First-principles data

r2SCAN predicts that InHf₃F₁₅ (R3̄c) (T/K = 600) has a frequency below which heat is carried in 100 nm grains (50%) of 73 cm-1 and a frequency below which heat is carried in 100 nm grains (90%) of 196 cm-1.
r²SCAN+rVV10 gives FrCmCl₄ (P1̄) (T/K = 300) a frequency below which heat is carried in 100 nm grains (50%) of 22 cm-1 and a frequency below which heat is carried in 100 nm grains (90%) of 83 cm-1.
r²SCAN+U gives Ba₂MnZrO₆ (Fm3̄m) (T/K = 300) a frequency below which heat is carried in 100 nm grains (50%) of 110 cm-1 and a frequency below which heat is carried in 100 nm grains (90%) of 335 cm-1.
r2SCAN predicts that MgInAlO₄ (P4₁22) (T/K = 600) has a frequency below which heat is carried in 100 nm grains (50%) of 92 cm-1 and a frequency below which heat is carried in 100 nm grains (90%) of 264 cm-1.
r²SCAN+U predicts that InVO(PO₄) (P1̄) (T/K = 300) has a frequency below which heat is carried in 100 nm grains (50%) of 74 cm-1 and a frequency below which heat is carried in 100 nm grains (90%) of 278 cm-1.
r²SCAN+rVV10 gives TlHgAsS₃ (Cmce) (T/K = 300) a frequency below which heat is carried in 100 nm grains (50%) of 24 cm-1 and a frequency below which heat is carried in 100 nm grains (90%) of 119 cm-1.
r²SCAN+rVV10 gives Bi₃InSe₆ (R3m) (T/K = 300) a frequency below which heat is carried in 100 nm grains (50%) of 31 cm-1 and a frequency below which heat is carried in 100 nm grains (90%) of 108 cm-1.
r²SCAN+rVV10 predicts that AgGaGeSe4 (I-4) (at 300 K) has a frequency below which heat is carried in 100 nm grains (50%) of 34 cm-1 and a frequency below which heat is carried in 100 nm grains (90%) of 76 cm-1.